First-principles data

At the PBE force theorem, mean field level, tetragonal Fe3Co3Si2 in P-4m2 (transition: Curie) shows a mean-field Curie temperature by the force theorem of 1468 K.

According to r2SCAN+rVV10, under hydrostatic pressure, tetragonal CuAl4P3S2 in I-4m2 has a bulk modulus under hydrostatic pressure of 91 GPa.

At the DFT-HSE06 level, orthorhombic NaLiSe in Pnma shows a calculated band gap of 3.50 eV.

At the DFT-HSE06 level, orthorhombic Ba2PtTiO5 in Pmm2 shows a volume of 14.2 Å³/atom.

At the vdW-DF-cx level, rhombohedral Zn2P2Se6 (zinc phosphorus triselenide) in R-3 shows a calculated least direct gap of 1.38 eV.

According to DFT-r2SCAN, hexagonal NaReN2 in P63/mmc has a calculated band gap of 0.25 eV.

At the DFT-r2SCAN level, orthorhombic NaFeS2 in Cmce shows a largest atomic moment of 3.31 μB, a magnetisation of 0.00 T and a lead of parallel spins over the best other order of -527 meV per magnetic atom.

At the DFT-r2SCAN level, monoclinic LaMg2RuO6 in P21 shows an energy of formation of -2.50 eV/atom.

According to DFT-r2SCAN, orthorhombic Cs3N2Br9 in Imm2 has a density of 3.60 g/cm³, an energy above competing phases of 77 meV/atom and a cohesive energy of 2.56 eV/atom.

At the r2SCAN+rVV10 level, spinel cadmium indium selenide shows a net moment of 0.00 μB/atom.

According to DFT-r2SCAN, orthorhombic Mn4FeIr in Cmmm has a net moment of 0.00 μB/atom.

At the a learned potential, on a structure that the potential relaxed and DFT didn't level, triclinic BiNiReO6 in P-1 shows a volume by a learned potential, on a structure that it relaxed and DFT didn't of 14.92 Å³ per atom, a formation energy by a learned potential, on a structure that it relaxed and DFT didn't of -1.387 eV per atom and an energy above rivals by a learned potential, on a structure that it relaxed and DFT didn't of 55 meV per atom.